First-principles data

An O atom (bonded to 1 Ga and 3 Zn; 3.59 Å from the defect) at an O vacancy holding one H (charge -1; as H on metal; the missing O was bonded to 1 Ga and 2 Zn; nearest metals Zn at 1.8 Å, Zn at 2.5 Å, Ga at 2.7 Å, Zn at 3.4 Å and Ga at 3.8 Å) in InGaZnO₄ in a low-density amorphous state at 5.53 g/cm³ was studied in LAK on r2SCAN geometries (remark: such values missed their lab check; a learned potential made the glass; metals trap two of the electrons, and in HSE06 such forms are almost never as stable as charge +1), where its quadrupole coupling C_Q of ¹⁷O equals 1.66 MHz.

Within HSE06 on r2SCAN geometries, an O atom (bonded to 2 In and 1 Ga at 1.87 to 2.15 Å) in amorphous phase of In-Ga-Zn-O with 2:1:3 cation stoichiometry (non-defective cell, melt-quench realization 1) (remark: such values missed their lab check; a learned potential made the glass) is found to have a quadrupole coupling C_Q of ¹⁷O of 4.37 MHz.

Within r2SCAN, an O atom (bonded to 2 Ga and 2 Zn; 2.99 Å from the defect) at an O vacancy holding one H (charge +1; as H on metal; the missing O was bonded to 1 In, 1 Ga and 2 Zn; nearest metals Zn at 1.9 Å, Zn at 2.0 Å, Ga at 2.9 Å, Ga at 3.0 Å and In at 3.7 Å) in amorphous phase of In-Ga-Zn-O with 4:2:3 cation stoichiometry (remark: such values missed their lab check; a learned potential made the glass; includes a lasting rearrangement of the glass; the sign means little, as η is near 1) is found to have a quadrupole coupling C_Q of ¹⁷O of 2.51 MHz and a field-gradient asymmetry η of 0.97.

Within r2SCAN, an O atom (bonded to 3 In and 1 Zn at 2.07 to 2.24 Å) in amorphous In-Ga-Zn oxide (In:Ga:Zn = 1:1:2) (defect-free, quenched sample 5) (remark: such values missed their lab check; a learned potential made the glass) is found to have a quadrupole coupling C_Q of ¹⁷O of -2.60 MHz and a field-gradient asymmetry η of 0.67.